Computed values

Sn4AtI7 (Cm) (on the lattice of Pb4AtI7) was studied in r2SCAN, where its average electron effective mass equals 0.34 mₑ.
Within rMS-RPBEl, Ru3Ir2Co2 (R-3m) is found to have a net magnetic moment μ of 0.53 μ_B/atom.
ZrAuAl (Pnma) was studied in r2SCAN, where its E_f equals -0.70 eV/atom.
Within LDA (VWN), Ir5Co (Amm2) (spins up-up-down-down) (remark: doubtful) is found to have a total energy relative to the calculation initialised with parallel magnetic moments of 2.762 meV per Co atom.